rhombohedral K₃La₃Te₂S₄ (space group R3̄m) / HSE06 / computed E_gap: 1.8 eV
tetragonal barium tungstate / an optimally tuned hybrid with spin-orbit coupling / computed E_gap: 7.4 eV